First-principles data

r2SCAN+rVV10 run on Ag₂BeSnTe₄ (silver beryllium tin telluride) (space group I-4) finished: shear modulus = 17 GPa, E = 47 GPa
r2SCAN+U run on MgMnO₃ (magnesium manganese oxide) (space group R-3) finished: shear modulus = 103 GPa, E = 260 GPa
r²SCAN run on CrVO4-type InPO4 (space group Cmcm) finished: shear modulus = 58 GPa, E = 146 GPa
r2SCAN+U run on KCuO₂ (potassium copper oxide) (space group Cmcm) finished: shear modulus = 19 GPa, E = 49 GPa
r²SCAN run on spinel Y2CdTe4 (space group Fd-3m) finished: shear modulus = 15 GPa, E = 40 GPa
r²SCAN run on Zn3BeSe4 (space group I-42m) finished: shear modulus = 35 GPa, E = 90 GPa
PBEsol run on Hf-Ta-Mn compound Hf₂TaMn₃ (space group P-3m1) finished: shear modulus = 83 GPa, E = 219 GPa
r²SCAN run on CGaTa₂ MAX phase finished: shear modulus = 121 GPa, E = 306 GPa
r²SCAN run on Li-Ni-Cu compound Li₃Ni₄Cu (space group Pmna) finished: shear modulus = 50 GPa, E = 130 GPa
r2SCAN+D4 run on SSi (space group Cmc2₁) finished: shear modulus = 21 GPa, E = 51 GPa
r2SCAN+U run on In₃VO₆ (indium vanadium oxide) (space group R3) finished: shear modulus = 57 GPa, E = 154 GPa
r²SCAN run on CoH (cobalt hydride) (space group Fm-3m) finished: shear modulus = 89 GPa, E = 226 GPa
r²SCAN run on Rh-Cu-Ga compound RhCuGa₂ (space group Cmme) finished: shear modulus = 81 GPa, E = 209 GPa
r²SCAN run on B₄O₇Sr (space group Pmn2₁) finished: shear modulus = 131 GPa, E = 310 GPa
r2SCAN+U run on BaSrFe4O8 (space group P-31m) finished: shear modulus = 35 GPa, E = 93 GPa
r²SCAN run on Hf-Nb-In compound Hf₂NbIn (space group Cmcm) finished: shear modulus = 51 GPa, E = 134 GPa
r2SCAN+rVV10 run on In₂Mg₂S₄Se (space group P-3m1) finished: shear modulus = 20 GPa, E = 53 GPa
r²SCAN run on Ir-Ag-Ga compound Ir₂AgGa (space group P4/mmm) finished: shear modulus = 80 GPa, E = 212 GPa
r²SCAN run on Ca₃CoNb₂O₉ (calcium cobalt niobium oxide) (space group P2₁/c) finished: shear modulus = 76 GPa, E = 197 GPa
r²SCAN run on SnVO₄ (tin vanadium oxide) (space group I4₁md) finished: shear modulus = 96 GPa, E = 250 GPa
r2SCAN+rVV10 run on BaIn₂Sb₄ (barium indium antimonide) (space group Pnma) finished: shear modulus = 23 GPa, E = 57 GPa
r²SCAN run on ErMn2Si2 (space group I4/mmm) finished: shear modulus = 90 GPa, E = 220 GPa
r²SCAN run on Fe-Co-Al compound FeCo₆Al₅ (space group P-3m1) finished: shear modulus = 110 GPa, E = 275 GPa
r2SCAN+U run on MgNiMn₃O₈ (magnesium nickel manganese oxide) (space group R-3m) finished: shear modulus = 74 GPa, E = 184 GPa